Simulation summary

## CaRu2B2 (#70)
DFT (r2SCAN) results
magnetic moment: 0.00 Bohr magnetons per atom

## CoPd2F6 (P42/mnm)
r2SCAN+U results
magnetic moment: 0.00 Bohr magnetons per atom

## CaThN2 (#166)
HSE06+D3 results
magnetic moment: 0.00 Bohr magnetons per atom

## NaRu2O4 (#2)
r2SCAN+rVV10 results
magnetic moment: 0.00 Bohr magnetons per atom

## Sc3Hf2Si3 (#193)
DFT (r2SCAN) results
magnetic moment: 0.00 Bohr magnetons per atom

## SrGeP2 (#119)
DFT (r2SCAN) results
magnetic moment: 0.00 Bohr magnetons per atom

## RbPt2S3 (#166)
r2SCAN+rVV10 results
magnetic moment: 0.00 Bohr magnetons per atom

## CdPo (F-43m)
r2SCAN+rVV10 results
magnetic moment: 0.00 Bohr magnetons per atom

## Eu3S2F4 (#139)
DFT (PBE) results
magnetic moment: 2.11 Bohr magnetons per atom

## Li3Si (#225)
DFT (r2SCAN) results
magnetic moment: 0.00 Bohr magnetons per atom

## Na3AuPb4 (Pmmn)
r2SCAN+rVV10 results
magnetic moment: 0.00 Bohr magnetons per atom

## MoSbO4 (#109)
r2SCAN+U results
magnetic moment: 0.00 Bohr magnetons per atom

## BaIr2Sb2 (#139)
r2SCAN+rVV10 results
magnetic moment: 0.00 Bohr magnetons per atom

## CuPt3O4 (#223)
DFT (r2SCAN) results
remark: the magnetic order is undecided
magnetic moment: 0.02 Bohr magnetons per atom

## LiNbN2 (#194)
DFT (r2SCAN) results
magnetic moment: 0.00 Bohr magnetons per atom

## Mn3SbO6 (#1)
r2SCAN+rVV10 results
remark: the magnetic order is undecided
magnetic moment: 0.00 Bohr magnetons per atom

## LiTCB (#215)
DFT (r2SCAN) results
magnetic moment: 0.00 Bohr magnetons per atom

## BaMnRuSb2 (#129)
DFT (r2SCAN) results
magnetic moment: 0.00 Bohr magnetons per atom

## Lu2Ni3B6 (Cmmm)
DFT (PBE) results
magnetic moment: 0.00 Bohr magnetons per atom

## CsPbI2Br perovskite (#123)
r2SCAN+rVV10 results
magnetic moment: 0.00 Bohr magnetons per atom

## MgNiRh2B (#123)
DFT (r2SCAN) results
magnetic moment: 0.17 Bohr magnetons per atom

## LiLaSbAs (#129)
DFT (PBE) results
magnetic moment: 0.00 Bohr magnetons per atom

## orthorhombic neodymium orthochromite
DFT (r2SCAN) results
remark: 4f moments left out
magnetic moment: 0.00 Bohr magnetons per atom

## EuNiGe (#14)
DFT (r2SCAN) results
magnetic moment: 2.31 Bohr magnetons per atom